Computed values

transition-state theory on optB88-vdW//r2SCAN+rVV10 run on Ru(0001) (clean surface), reaction Ru(tmm)(CO)3 → Ru(tmm)(CO)2* + CO* (Ru(tmm)(CO)3 = tricarbonyl(trimethylenemethane)ruthenium) at a full inhibitor layer of butyltrihydroxysilane (bound by Si(nBu)(OH)3 → SiC4H11O3* + ½ H2; 5.1 per nm²), 1.57 nm² cell, gas at 10 Pa (remark: not checked against measurements; a structure isn't fully relaxed; from a constrained structure, not a true saddle; the inhibitors move aside, over an unknown barrier; with estimated vibrations) finished: log10 of the forward rate constant from the adsorbed state (s⁻¹) at 250 °C = -43.6
transition-state theory on HSE06-D3(BJ)//r2SCAN+rVV10 run on a-MoO3 surface (4.1 OH nm⁻²) representing the native oxide of molybdenum, reaction Hf(MeCp)2Me2 → Hf(MeCp)2Me* + Me* (Hf(MeCp)2Me2 = dimethylbis(methylcyclopentadienyl)hafnium), 1.46 nm² cell, gas at 10 Pa (remark: r2SCAN+rVV10 missed its lab check on sticking probabilities; an upper limit; from a constrained structure, not a true saddle; one patch of a glass that a learned potential made; with estimated vibrations) finished: log10 of the forward rate constant from the adsorbed state (s⁻¹) at 250 °C = 2.9
transition-state theory on ωB97M-V//r2SCAN+rVV10 run on amorphous SiO2 with 4.1 OH per nm², reaction AlHMe2 → AlC2H6* + H* (AlHMe2 = hydridodimethylaluminium), 1.45 nm² cell, gas at 10 Pa (remark: r2SCAN+rVV10 missed its lab check on sticking probabilities; one patch of a glass that a learned potential made; the slab has a lower form; with estimated vibrations) finished: log10 of the forward rate constant from the adsorbed state (s⁻¹) at 250 °C = 2.4
transition-state theory on ωB97M-V//r2SCAN+rVV10 run on amorphous Al2O3 surface with an OH density of 7.2 nm⁻², reaction O-[C4H11Si]* + MoO2Cl2 → O-MoOCl2(O[C4H11Si])* at a full inhibitor layer of butylsilane (bound by SiH3(nBu) + H* → SiC4H11* + H2; 2.7 per nm²), 1.11 nm² cell, gas at 10 Pa (remark: not checked against measurements; from a constrained structure, not a true saddle; one patch of a glass that a learned potential made; the slab has a lower form; with estimated vibrations) finished: log10 of the forward rate constant from the adsorbed state (s⁻¹) at 400 °C = 5.3
transition-state theory on ωB97M-V//r2SCAN+rVV10 run on amorphous Si3N4 with 4.3 NH2 and 4.3 NH per nm², reaction N-H* + MoCp2H2 → N-MoH(C5H5)2* + H2 (MoCp2H2 = bis(cyclopentadienyl)dihydridomolybdenum) at a full inhibitor layer of acetic acid (bound by AcOH + NH2* → C2H3O2* + NH3; 4.3 per nm²), less one molecule per cell,, 1.16 nm² cell, gas at 10 Pa (remark: not checked against measurements; a structure isn't fully relaxed; from a constrained structure, not a true saddle; its edge-sharing tetrahedra may be unusually reactive; one patch of a glass that a learned potential made; the slab has a lower form; with estimated vibrations) finished: log10 of the forward rate constant from the adsorbed state (s⁻¹) at 250 °C = -22.6
transition-state theory on rev-vdW-DF2//r2SCAN+rVV10 run on bare Co(0001), reaction HfCp2Me2 → C12H15Hf* + H* (by C-H scission; HfCp2Me2 = bis(cyclopentadienyl)dimethylhafnium), 0.84 nm² cell, gas at 10 Pa (remark: this method missed its lab check on sticking probabilities; crowded by its periodic images) finished: log10 of the forward rate constant from the adsorbed state (s⁻¹) at 250 °C = 12.8, base-10 logarithm of the reactive sticking coefficient, 250 °C = 0.0
transition-state theory on optB88-vdW//r2SCAN+rVV10 run on Cu(111) (clean surface), reaction [C6H5N]H* + Al(iBu)3 → [C6H5N]Al(iBu)2* + isobutane (Al(iBu)3 = triisobutylaluminium) at a full inhibitor layer of aniline (bound by aniline → C6H6N* + ½ H2; 5.4 per nm²), less one molecule per cell,, 1.48 nm² cell, gas at 10 Pa (remark: not checked against measurements; a lower path may exist; from a constrained structure, not a true saddle; with estimated vibrations) finished: log10 of the forward rate constant from the adsorbed state (s⁻¹) at 250 °C = -20.1
transition-state theory on optB88-vdW//r2SCAN+rVV10 run on bare TiN(100) surface, reaction AlH3(NMe3) → AlH3* + NMe3* (AlH3(NMe3) = trihydrido(trimethylamine)aluminium) at a full inhibitor layer of butanethiol (bound by BuSH → C4H9S* + ½ H2; 5.6 per nm²), 1.78 nm² cell, gas at 10 Pa (remark: not checked against measurements; from a constrained structure, not a true saddle; the inhibitors move aside, over an unknown barrier; the reference layer relaxed to a lower form; with estimated vibrations) finished: log10 of the forward rate constant from the adsorbed state (s⁻¹) at 250 °C = -33.3
transition-state theory on optB88-vdW//r2SCAN+rVV10 run on amorphous HfO2 surface with an OH density of 6.7 nm⁻², reaction O-H* + Hf(MeCp)2Me2 → O-Hf(MeCp)Me2* + MeCpH (Hf(MeCp)2Me2 = dimethylbis(methylcyclopentadienyl)hafnium) at a full inhibitor layer of acetylacetone (enol) (bound by Hacac + OH* → C5H7O2* + H2O; 3.3 per nm²), 1.19 nm² cell, gas at 10 Pa (remark: not checked against measurements; from a constrained structure, not a true saddle; one patch of a glass that a learned potential made; with estimated vibrations) finished: log10 of the forward rate constant from the adsorbed state (s⁻¹) at 250 °C = -33.9
transition-state theory on optB88-vdW//r2SCAN+rVV10 run on W(110) (clean surface), reaction [C4H9S]* + HfCp(NMe2)3 → NMe2* + [C4H9S]Hf(C5H5)(NMe2)2 (HfCp(NMe2)3 = (cyclopentadienyl)tris(dimethylamido)hafnium) at a full inhibitor layer of butanethiol (bound by BuSH → C4H9S* + ½ H2; 6.1 per nm²), 1.48 nm² cell, gas at 10 Pa (remark: not checked against measurements; an inhibitor lifts off the surface, over an unknown barrier; from a constrained structure, not a true saddle; with estimated vibrations) finished: log10 of the forward rate constant from the adsorbed state (s⁻¹) at 250 °C = -73.0
transition-state theory on rev-vdW-DF2//r2SCAN+rVV10 run on Mo(110) (clean surface), reaction Mo(CO)6 → Mo(CO)6* (between the inhibitors) at a full inhibitor layer of pyridine (bound by pyridine → C5H4N* + ½ H2; 4.6 per nm²), less one molecule per cell,, 1.54 nm² cell, gas at 10 Pa (remark: not checked against measurements; from a constrained structure, not a true saddle; the top may be a constrained point on the way into the layer; with estimated vibrations) finished: log10 of the forward rate constant from the adsorbed state (s⁻¹) at 250 °C = 8.6
transition-state theory on rev-vdW-DF2//r2SCAN+rVV10 run on disordered RuO2 layer on Ru(0001), with 3.8 OH per nm² (a model of ruthenium's native oxide), reaction Ru(tmm)(CO)3 → Ru(tmm)(CO)2* + CO (Ru(tmm)(CO)3 = tricarbonyl(trimethylenemethane)ruthenium) at a full inhibitor layer of butylphosphonic acid (bound by BuPO3H2 + OH* → PC4H10O3* + H2O; 3.8 per nm²), 1.57 nm² cell, gas at 10 Pa (remark: not checked against measurements; from a constrained structure, not a true saddle; its electronic state is in doubt; one patch of a glass that a learned potential made; with estimated vibrations) finished: log10 of the forward rate constant from the adsorbed state (s⁻¹) at 250 °C = -29.9
transition-state theory on rev-vdW-DF2//r2SCAN+rVV10 run on W native oxide, modeled as a-WO3 with 4.1 OH/nm², reaction Si(nPr)(OMe)3 → Si(nPr)(OMe)2* + OMe* (Si(nPr)(OMe)3 = trimethoxy(propyl)silane), 1.46 nm² cell, gas at 10 Pa (remark: this method missed its lab check on sticking probabilities; a higher saddle may lie on the way; an unconfirmed saddle; from a constrained structure, not a true saddle; one patch of a glass that a learned potential made; with estimated vibrations) finished: log10 of the forward rate constant from the adsorbed state (s⁻¹) at 250 °C = 1.2
transition-state theory on HSE06-D3(BJ)//r2SCAN+rVV10 run on Cl-terminated Si0.5Ge0.5(100)-(2×1) (one Cl per dimer atom), reaction SiH3Cl → SiH3* + Cl* (opening one of the surface's Si-Ge bonds), 1.22 nm² cell, gas at 10 Pa (remark: r2SCAN+rVV10 missed its lab check on sticking probabilities; a lower path may exist; one random arrangement of the alloy; with estimated vibrations) finished: log10 of the forward rate constant from the adsorbed state (s⁻¹) at 250 °C = -11.8